{"compound": "polar orthorhombic HfO2", "space_group": "No. 29", "system": "C_O, charge +2, at a 4-fold site of O, C1 symmetry", "method": "DFT-r2SCAN", "average C–O bond length over 2 bonds to the defect C [Å]": 1.498, "total magnetic moment (spin contribution) [μ_B]": 0}